Task: estimate the TASK result for the Cu_Si–H complex near the Si(001)/SiO2 interface (distance from interface 1 into the Si: 3.6 Å) (remark: one site in one model; one charge is only metastable; not checked against measurements).
Answer: trap energy ET − EV for the -1/-2 transition, referenced to the Si valence band 1.02 eV